First-principles data

gas-phase abstraction by OH from Rh(EtCp)(CO)2 giving Rh(cyclo[C(CH2CH2)CHCHCHCH])(CO)2 and H2O by ωB97X-D3(BJ) -> Hirshfeld charge on the Rh in the first product 0.21 e, O-H distance (new bond in the second product) 0.96 Å, O-H Mayer bond order (new bond in the second product) 1.00, Hirshfeld charge on the O in the second product -0.33 e
vapor-phase conversion of RhH(CO)4 and NH2 into Rh(CO)4 and NH3 by an abstraction mechanism by ωB97X-D3(BJ) -> Hirshfeld charge on the Rh in the first product 0.12 e, N-H distance (new bond in the second product) 1.01 Å, N-H Mayer bond order (new bond in the second product) 1.00, Hirshfeld charge on the N in the second product -0.33 e